Calculated properties

| Compound | Symmetry | Method | Remark | Energy relative to the composition-weighted average of Nb3Sn and Nb3Ga in their Pm-3n forms [meV atom⁻¹] |
|---|---|---|---|---|
| cubic Nb6GaSn | Pm-3 | PBEsol | doubtful: the cell and its end members may not have kept one structure | 14.42 |